CuPt-ordered In2PAs in R3m was studied in PBE0, where its calculated direct gap Eg,dir equals 1.491 eV.